Calculated properties

solid Al2(C5H12N2)(Me)4 (molecular crystal, space group P2/c, 2 formula units per primitive cell) was studied in rev-vdW-DF2 (remark: this method missed its lab check on differences between like compounds), where its zero-point energy contribution to the sublimation enthalpy equals -3.8 kJ mol⁻¹.
Within rev-vdW-DF2, the vaporization of solid Ta4Cl16F4 to Ta4Cl16F4(g) (I-4 molecular crystal with 1 formula unit in the primitive unit cell) (remark: this method missed its lab check on differences between like compounds) is found to have a zero-point energy contribution to the sublimation enthalpy of -2.6 kJ mol⁻¹.
Within rev-vdW-DF2, solid In(C9H11F6N2O)(Me)2 (C9H11F6N2O has SMILES CN(C)CCN=C(C=C([O-])C(F)(F)F)C(F)(F)F) (molecular crystal, sp. gr. P21/c, Z_prim = 4, one ordered configuration of the disordered crystal) (remark: this method missed its lab check on differences between like compounds) is found to have a zero-point energy contribution to the sublimation enthalpy of -4.1 kJ mol⁻¹.
solid Rh(hfac)(C2H4)2 (4 formula units per primitive unit cell of the Pnma molecular crystal) was studied in rev-vdW-DF2 (remark: this method missed its lab check on differences between like compounds), where its zero-point energy contribution to the sublimation enthalpy equals -3.3 kJ mol⁻¹.